First-principles data

We ran harmonic transition-state theory on RPBE//rev-vdW-DF2 on SiCl$_3$F* → SiCl$_3$* + F* on the Si-terminated NbSi$_2$(10-12) surface (remark: the saddle is mainly another motion than the bond's breaking) and found that its log10 of the backward rate constant in s⁻¹ (300 °C, per site at unit coverages) is 4.5 and its log10 of the reaction probability per collision from the gas (300 °C) is -13.8.
When MoCl5 adsorbed on a full inhibitor layer of aniline (bound by aniline → C6H6N* + ½ H2; 4.3 per nm²), less one molecule per cell, on bare NiAl(110) slab (0.92 nm² cell) is calculated with r²SCAN+rVV10 (remark: not checked against measurements; the inhibitors move aside, over an unknown barrier), the molecular adsorption energy (negative if bound) is -2.65 eV.
We ran r²SCAN+rVV10 on the reaction C2H5S* + H2O → EtSH + OH* at a full inhibitor layer of ethanethiol (bound by EtSH → C2H5S* + ½ H2; 6.3 per nm²) on Ru (0001), bare (1.57 nm² cell) (remark: this method missed its lab check on layers' densities and losses) and found that its reaction energy (from the separated reactants to the adsorbed products) is 0.70 eV, its reaction energy (from the separated reactants to the separated products) is 1.15 eV and its desorption energy of the gaseous product is 0.45 eV.
When an In atom (bonded to 6 O at 2.09 to 2.60 Å) in glassy In$_2$O$_3$ (defect-free, quenched sample 4) is calculated with r²SCAN with semicore states (remark: such values missed their lab check, which had only other elements; a learned potential made the glass), the quadrupole coupling C_Q of ¹¹⁵In is 171 MHz.
When SiN adsorbed on Mo(110) is calculated with rev-vdW-DF2, the net Bader charge on the adsorbate is -1.09 e, the work function change on adsorption (one adsorbate per 1.12 nm²) is 0.03 eV and the highest harmonic wavenumber of the adsorbate is 618 cm-1.
When the reaction C2H5* → H* + C2H4(g) (β-hydride elimination; the group's β H atom goes to a surface P atom that is bonded to its site) at two bonded surface atoms (In-C2H5 and bare P) on otherwise clean InP(110) (1.47 nm² cell) is calculated with r²SCAN+rVV10 (remark: the reference surface relaxed to a lower form), the H-P distance at the transition state (a bond that the reaction forms) is 1.55 Å, the C-H distance at the transition state (a bond that the reaction breaks) is 1.67 Å, the In-C distance at the transition state (a bond that the reaction breaks, shorter of two) is 2.30 Å, the In-C distance at the transition state (a bond that the reaction breaks, longer of two) is 3.06 Å and the lower bound on the transition state's imaginary frequency is 795 cm-1.
When an O atom (bonded to 1 In and 2 Ga at 1.83 to 2.11 Å) in amorphous phase of InGaZnO$_4$ (3 K/ps quench) (defect-free, quenched sample 8) is calculated with r2SCAN meta-GGA (remark: such values missed their lab check; a learned potential made the glass; the sign means little, as η is near 1), the quadrupole coupling C_Q of ¹⁷O is -3.97 MHz and the field-gradient asymmetry η is 0.92.
We ran rev-vdW-DF2//r²SCAN+rVV10 on the etch step (*Si)2(*SiH)GeF + HF(g) + H2O(g) → (*Si)(*SiH)GeF2 + *SiH + H2O(g) (HF breaking the Ge-Si back bond, with H2O as the proton's relay; Ge in place of the reacting Si atom) on Si(100)-(2×1), with one H on each dimer atom (1.18 nm² cell) (remark: r2SCAN+rVV10 missed its lab check on barriers) and found that its activation barrier (from the adsorbed state) is 1.77 eV, its transition-state energy (relative to the separated reactants) is 0.80 eV and its reverse barrier (from the adsorbed products) is 1.20 eV.
We ran optB88-vdW//rev-vdW-DF2 on the reaction AlH(EtCp)* → AlH* + (EtCp)* on Al-terminated RuAl(100) (remark: this method puts whole depositions too far uphill) and found that its reaction energy (each species adsorbed separately) is -0.08 eV.
We ran r²SCAN with semicore states on an O atom (bonded to 3 In at 2.08 to 2.14 Å) in amorphous In-Zn oxide (In:Zn = 2:1) (defect-free, quenched sample 2) (remark: such values missed their lab check; a learned potential made the glass) and found that its quadrupole coupling C_Q of ¹⁷O is 3.91 MHz.
We ran RPA@PBEsol//r²SCAN+rVV10 on HN(CH3)2 on clean Cu(111) (coverage 1.14 per nm², intact) (remark: this method missed its lab check) and found that its adsorption energy (negative if bound) is -0.78 eV.
When one Cl2 molecule in compacted amorphous SiO$_2$ is calculated with r²SCAN on r²SCAN+rVV10 geometries (remark: not checked against measurements; the glass is a bond-switching model; for the intact gas, which may also react with the glass; in some cells a lower path may be missing), the barrier to permeation (highest point of the easiest path through the glass, relative to the free gas, median over 5 cells) is 3.79 eV and the barrier to diffusion (highest point of the easiest path through the glass, relative to the lowest site, median over 5 cells) is 3.02 eV.
We ran DFT (PBEsol) on the polar Pca2₁ phase of Hf$_{0.5}$Zr$_{0.5}$O$_2$ with 12.5 cat.% Sc and compensating vacancies on 3.12% of O sites ((111) film at -2% biaxial strain, one quasi-random Hf14Zr14Sc4O62 cell) (remark: not checked against measurements; the polar phase is strongly distorted) and found that its mean static permittivity (at fixed strain) is 34.2, its static permittivity normal to the film (at fixed strain) is 36.0, its mean optical permittivity is 5.25, its static permittivity along the long axis a (at fixed strain) is 22.8, its static permittivity along b (at fixed strain) is 28.2 and its static permittivity along the polar axis c (at fixed strain) is 51.6.
We ran DFT-LDA on ZB Al$_{0.83}$Sc$_{0.17}$N containing 12.5% lanthanum (cation basis) (stress-free, one quasi-random Al34Sc8La6N48 cell) (remark: not checked against measurements) and found that its energy relative to the wurtzite phase is 69.9 meV per formula unit.
We ran r2SCAN meta-GGA on C2/m β-Ga$_2$O$_3$ with 8.33% Ce-for-Ga substitution (3.2×10²¹ dopants per cm³) (periodic array of neutral dopants, site beside 6 O, at the undoped r2SCAN lattice) (remark: the same calculation in HSE06 missed its lab check; dopant states pin the Fermi level, so the carrier count is an estimate) and found that its change from spin-orbit coupling in the optical effective mass (undoped host with as many electrons in rigid bands) is 0.0 %.
When dual cation-doped m-ZrO$_2$ (P21/c) with Gd on 12.5% and Ce on 6.25% of cation sites and charge-compensating vacancies on 3.12% of O sites (stress-free, one quasi-random Zr26Gd4Ce2O62 cell) is calculated with r²SCAN+rVV10, the mean Born effective charge of Gd is 4.04 e, the mean Born effective charge of Zr is 5.26 e, the mean Born effective charge of Ce is 5.36 e and the mean Born effective charge of O is -2.64 e.
We ran HSE06 hybrid DFT on oxygen vacancy in TiN(001)/a-HfO$_2$/TiN(001) stack with 5.2 extra O atoms per nm² (2.1 Å from the electrode's outer plane at interface 1, at a site bonded to 1 Hf + 1 Ti, 8.6×10¹³ per cm²) (remark: one site in one model) and found that its number of Bader electrons that the electrode gains from the defect is 0.81.
When an O vacancy near the Si(001)/SiO$_2$ boundary (model no. 3) (2.7 Å into the amorphous SiO2 from interface 1, at a site bonded to 2 Si) is calculated with HSE06 hybrid DFT (remark: one site in one model), the net spin moment (charge state 0) is 0.00 μB and the shortest distance across the vacancy, Si-Si (charge state 0) is 2.40 Å.
We ran HSE06 ΔSCF on an O atom (bonded to 1 Si at 1.61 Å, 1 In at 2.02 Å and 1 Zn at 2.30 Å; 2.6 Å from the defect's centre; 0.5 Å into the amorphous SiO2 from the interface) at an O vacancy with added F (charge +1; 2.1 Å into the amorphous SiO2 from the interface) in a stack of amorphous SiO2 on amorphous InGaZnO4 (remark: atoms' shifts narrowly missed their lab check; one small model of the interface; includes a wider rearrangement of the stack; atoms move off their sites; includes this model's interface dipole) and found that its core-level O 1s binding-energy shift (relative to the mean line inside the amorphous InGaZnO4 without the defect) is 0.91 eV.
We ran DD-RSH-CAM on an antimony-for-titanium substitution in anatase (TiO$_2$) and found that its distance from the Sb atom to its nearest neighbour, O (charge +1) is 1.96 Å, its displacement of the Sb atom from the lattice site (charge +1) is 0.00 Å, its distance from the Sb atom to its nearest neighbour, O (charge -1) is 2.11 Å and its displacement of the Sb atom from the lattice site (charge -1) is 0.00 Å.
We ran r2SCAN meta-GGA on the fluorine–hydrogen complex ($\mathrm{F_{O}}$–$\mathrm{H_{i}}$) in zircon-type HfSiO$_4$ (charge 0, C1 symmetry, local vibrational mode: the 2nd highest of 4, a bend or wag of H across its bond to Si) and found that its share of the mode's kinetic energy (on the defect's H) is 0.96, its share of the mode's kinetic energy (on the defect's F) is 0.02, its share of the mode's kinetic energy (on a nearby O) is 0.02 and its angle of the motion from the c axis (for the defect's H) is 51 degrees.
We ran r²SCAN on r²SCAN+rVV10 geometries on a Cl atom (bonded to Si; accepting an H bond from N) of intact adsorbed SiH2Cl2 on amorphous Si$_3$N$_4$ slab terminated by NH$_2$ (4.3 nm⁻²) and NH (4.3 nm⁻²) (coverage 0.86 per nm²) (remark: one small patch, and a learned potential made the glass; the surface is metastable, as it has a lower form) and found that its Bader charge of Cl (ground state) is -0.78 e, its Bader charge of Cl (with the core hole, counting its charge) is 0.00 e and its adsorbate's gain of Bader electrons with the core hole (which overstates the charge transfer) is 0.12.
When SrPtAs (space group P6$_3$/mmc) (r2SCAN structure) is calculated with r2SCAN meta-GGA, the mean Fermi velocity is 7.08 ×10⁵ m/s.
When randomly distributed Ir_Al substitutional defects in IrAl (space group Pm-3m) (2.8 per 100 lattice sites, or 6% of the Al sites) is calculated with r²SCAN on PBEsol geometries (remark: a cell changed shape, which a film might not allow), the rough share of the projected density of states at the Fermi level (on Ir) is 99 % and the rough share of the projected density of states at the Fermi level (on Al) is 1 %.
We ran r²SCAN+rVV10 on a free-standing ZrO$_2$ slab (parent phase: polar orthorhombic Pca21, orientation: (101), cation layers: 8) (polar axis c, with 1 × (NH2⁻ added on the positive face and H⁺ added on the negative face) per 37 Å² cell) (remark: not checked against measurements) and found that its spacing between cation layers 7 and 8 (counted from the polarization's positive face) is 1.637 Å.
We ran optB86b-vdW on r²SCAN geometries on a molybdenum interstitial in TiB$_2$ (space group P6/mmm) (remark: not checked against measurements; may not be converged with the cell's size; it pushes an atom of Ti off its site) and found that its solution energy (against bulk Mo) is 12.33 eV.
We ran rev-vdW-DF2 on Rh(Me-amd)(CO)2 adsorbed on Rh(111) precovered with 23.5 B per nm² (1.57 nm² cell, Me-amd: N,N'-dimethylacetamidinate) (remark: this method missed its lab check on clean surfaces; the surface itself rearranges; an adsorbed state may be short-lived; the layer has a lower arrangement that the search missed; the search may have missed a lower arrangement of the layer) and found that its adsorption energy (negative if bound) is -2.83 eV.
When the gas-phase silylation CoCp2 + SiH4 → Co(SiH3)Cp + CpH is calculated with PW6B95-D3(BJ)//ωB97X-D3(BJ) (remark: not checked against measurements), the activation enthalpy at 298 K (from separated reactants, quartet path) is 164.6 kJ/mol.
We ran HSE06 on r²SCAN+rVV10 geometries on a (110)-stacked superlattice of MgO and BeO, both in the sodium chloride structure (7 and 1 cation planes in turn, stress-free, space group Pm) (remark: not checked against measurements) and found that its theoretical band gap is 6.62 eV.
When a fluorine interstitial in Pt (space group Fm-3m) (under 1 bar each of HF and H2, if no compound forms) is calculated with PBEsol on rescaled r²SCAN geometries (remark: not checked against measurements; run without spin, though r2SCAN would give the crystal moments), the log10 of the solubility in F atoms per host atom (100 °C) is -79.9, the log10 of the solubility in F atoms per host atom (400 °C) is -46.2 and the log10 of the solubility in F atoms per host atom (800 °C) is -30.5.
When the reaction H2O(g) → OH* + H* (dissociative adsorption; OH goes to the In rest atom and H to the In adatom) at an adatom and the nearest rest atom (bare In and bare In) on 2×2 In adatom structure of clean InN(0001) (1.30 nm² cell) is calculated with r²SCAN+rVV10, the Bader charge of the reacting O atom at the transition state is -1.17 e and the Bader charge of the reacting H atom at the transition state is -0.07 e.
When intralayer H interstitial in free-standing monolayer 2H-WS$_2$ is calculated with HSE06 hybrid DFT (remark: the same atoms are lower as another defect; such sites, shapes and spins missed their lab check), the net spin moment (charge -1) is 2 μB, the distance from the H atom to its nearest neighbour, W (charge -1) is 1.87 Å and the Bader charge of the H atom (charge -1) is -0.23 e.